First-principles data

Formula  Space group  Theory  Result
LaY5Au4 intermetallic  P4/mmm, No. 123  r²SCAN  mean Bader basin volume V_Bader of La 40.3 Å^3; mean Bader basin volume V_Bader of Y 18.0 Å^3; mean Bader basin volume V_Bader of Au 31.6 Å^3
silver scandium telluride Ag2ScTe3  C2/m, No. 12  HSE06  theoretical band gap 0.00 eV
C12H18Dy2N2NiO20  P-1, No. 2  r2SCAN+U+rVV10 shifted to the HSE06 gap  refractive index n (λ → ∞) 1.58; ion-clamped dielectric constant 2.49; RI at 589 nm 1.59; optical birefringence (λ → ∞) 0.163; birefringence at 589 nm 0.173; Abbe value 54
TiNbSn4  I4/mcm  r²SCAN  Ti 3d electron count per atom (filled states) 2.8; occupied Ti 3d band centre relative to E_F -1.37 eV; Nb 4d electron count per atom (filled states) 4.5; occupied Nb 4d band centre relative to E_F -1.75 eV; Sn 5s electron count per atom (filled states) 1.4; occupied Sn 5s band centre relative to E_F -7.07 eV
Co1 Cr2 Ge1 O6  R3, No. 146  r2SCAN+U  theoretical band gap 2.78 eV
yttrium gallium germanide Y2GaGe  P2_1/m, No. 11  r²SCAN  elastic stiffness C11 166 GPa; elastic stiffness C12 32.3 GPa; elastic stiffness C13 43.7 GPa; elastic stiffness C22 162 GPa; elastic stiffness C23 48.5 GPa; elastic stiffness C33 141 GPa
Y2MgRh5B2  P4/mbm  r²SCAN  interband ε_2 at 3 eV 11; interband ε_2 at 5 eV 9.6
Ti2IrPdAl2 intermetallic  P-6m2, No. 187  r²SCAN  heat of formation -0.80 eV per atom
Bi3CrSe6  P21/m  r2SCAN+rVV10  mean atomic volume 27.3 Å^3/atom
thallium tin telluride Tl4SnTe3  I4/mcm, No. 140  r2SCAN+rVV10  distance between the nearest thallium and tellurium atoms 3.15 angstrom; distance between the nearest tin and tellurium atoms 3.26 angstrom
lanthanum oxide LaO  Fddd, No. 70  r2SCAN+rVV10  electric field gradient V_zz at La 26.8 ×10²¹ V/m²; EFG asymmetry parameter η at the La site 0.86; magnitude of C_Q(La) 133 MHz; highest La NQR frequency 26.3 MHz; electric field gradient V_zz at O -0.92 ×10²¹ V/m²; EFG asymmetry parameter η at the O site 0.41
silver palladium oxide AgPdO3  Cmmm, No. 65  r²SCAN  optical absorption per unit volume of a small spherical particle in water between 400 and 700 nm 14 μm²/μm³; optical absorption per unit volume of a small spherical particle in water between 700 and 1350 nm 4.4 μm²/μm³
MnNi9Zn2  P4/mmm  r2SCAN + spin-orbit coupling  spin magnetization μ₀M 0.69 T
Sr3Au2Sn3 intermetallic  Cmcm, No. 63  r²SCAN  interband ε_2 at 0.5 eV 25; interband ε_2 at 0.75 eV 23; interband ε_2 at 1 eV 13; interband ε_2 at 1.25 eV 13; interband ε_2 at 1.5 eV 15; interband ε_2 at 2 eV 18
Ca5Au3 intermetallic  I4/mcm, No. 140  r²SCAN  elastic stiffness C11 65.0 GPa; elastic stiffness C12 31.0 GPa; elastic stiffness C13 33.8 GPa; elastic stiffness C33 48.9 GPa; elastic stiffness C44 17.2 GPa; elastic stiffness C66 19.4 GPa
Zr5Nb intermetallic  P-62m, No. 189  r²SCAN  real part of the relative permittivity at 633 nm -6.9; imaginary part of the dielectric function at 633 nm 32
zinc beryllium chloride ZnBe2Cl6  C2/c, No. 15  r²SCAN  distance between the nearest beryllium and chlorine atoms 2.02 angstrom; distance between the nearest zinc and chlorine atoms 2.27 angstrom
P2 Rb1 S7 V1  C2, No. 5  r2SCAN+rVV10 shifted to the HSE06 gap  theoretical absorption onset relative to the band gap 0.05 eV; direct optical absorption onset E_onset at 10 μm⁻¹ 3.54 eV; direct optical absorption coefficient α at λ = 589 nm 0.00 per μm; ideal solar cell efficiency for a 0.5 μm thick absorber with direct absorption only 7.1 %
RaMoO4  I41/a  r²SCAN  mean atomic volume 17.9 Å^3/atom
Zr2Pd9Ge  P4/mmm  r²SCAN  mean interband ε″ (800–2500 nm) 33
calcium nickel zinc phosphide Ca2NiZn2P3  P6_3/mmc, No. 194  r²SCAN  Ni 3d electron count per atom (filled states) 9.0; occupied Ni 3d band centre relative to E_F -1.49 eV; Zn 3d electron count per atom (filled states) 10; occupied Zn 3d band centre relative to E_F -7.28 eV; P 3p electron count per atom (filled states) 4.7; occupied P 3p band centre relative to E_F -2.90 eV
H4 N1 O7 P2 V1  P2_1/c, No. 14  r2SCAN+U shifted to the HSE06 gap  direct optical absorption onset E_onset at 1 μm⁻¹ 3.28 eV; theoretical absorption onset relative to the band gap 0.08 eV; direct optical absorption onset E_onset at 10 μm⁻¹ 5.30 eV; direct optical absorption coefficient α at λ = 589 nm 0.00 per μm; ideal solar cell efficiency for a 0.5 μm thick absorber with direct absorption only 2.0 %
CsTl5Bi2  Immm  r2SCAN+rVV10  mean interband ε″ (800–2500 nm) 25
Cl5 O4 Re2  P1, No. 1  r2SCAN+rVV10  saturation magnetisation μ_0M_s 0.049 T